a film of RhSi on BeTe(001) was studied in r2SCAN with HSE06 band edges (remark: this method failed a lab check: a barrier's change between two contacts on one III–V crystal; this method failed a lab check: a barrier's change between two nitrides or other such compounds on Si or Ge), where its n-type barrier height equals 2.17 eV and its p-type barrier height equals 0.24 eV.
1L-WSSe (Se side down) supported on Co(10-10) was studied in r2SCAN+rVV10 with HSE06 band edges (remark: this method failed a lab check: a barrier's change between two contacts, against spectra), where its n-type barrier height equals 0.85 eV and its p-type barrier height equals 1.08 eV.